Simulation summary

SevenNet-0+D3(BJ) (machine-learned potential) gives SrPb2Zr2Nb2O12 (R-3m) a mean atomic volume of 14.5 A^3/atom. AM05 gives Ga3As2Sb (I-4m2) a mean atomic volume of 24.7 A^3/atom.